Computed values

## SrLa2O4 in Fd-3m, no. 227, temperature: 600
Boltzmann equation in the hybrid HSE06 results
average κ_L at 600 K (HSE06, BTE): 3.80 W/(m K)
lattice contribution to the thermal conductivity at 600 K, minimized over direction (Boltzmann equation, HSE06 hybrid functional): 3.80 W/(m K)
HSE06 Boltzmann-transport lattice thermal conductivity anisotropy (highest/lowest direction) at 600 K: 1.00
mean relative phonon linewidth at 600 K (BTE, HSE06): 6.52 %
wave-like tunneling fraction of κ_L at 600 K from the Boltzmann transport equation with HSE06: 11.59 %

## CaMgNi4 in F-43m
revTPSS results
total magnetic moment per atom: 0.00 μB/atom